DFT results

crystal & symmetry & theory & result \\
\hline
Er$_2$TbNa$_3$Te$_6$ & C2/m & r2SCAN+rVV10 & electron density-of-states effective mass 1.3 m_e; conduction band effective density of states N$_c$ at 300 K 3.5e+19 per cm³; energy distance from the lowest conduction band to the next 0.33 eV; hole effective mass m$_p$* 0.51 m_e; hole density-of-states effective mass 1.0 m_e; N$_v$ at 300 K 2.7e+19 per cm³ \\
NiAgCsCl$_6$ & P312 & r2SCAN+U+rVV10 & electron density-of-states effective mass 13 m_e; conduction band effective density of states N$_c$ at 300 K 1.2e+21 per cm³; energy separation to the next conduction band of the same spin 0.03 eV; hole effective mass m$_p$* 6.4 m_e; hole density-of-states effective mass 12 m_e; N$_v$ at 300 K 1e+21 per cm³ \\
Ag$_2$K$_3$RbAs$_2$ & Pm & r2SCAN+rVV10 & electron density-of-states effective mass 0.50 m_e; conduction band effective density of states N$_c$ at 300 K 8.9e+18 per cm³; energy distance from the lowest conduction band to the next 0.17 eV; hole effective mass m$_p$* 3.5 m_e; hole density-of-states effective mass 4.2 m_e; N$_v$ at 300 K 2.2e+20 per cm³ \\
HfGd$_2$O$_5$ & Pnma & r2SCAN & electron density-of-states effective mass 0.58 m_e; conduction band effective density of states N$_c$ at 300 K 1.1e+19 per cm³; energy separation to the next conduction band of the same spin 0.27 eV; hole effective mass m$_p$* 8.1 m_e; hole density-of-states effective mass 10 m_e; N$_v$ at 300 K 7.9e+20 per cm³ \\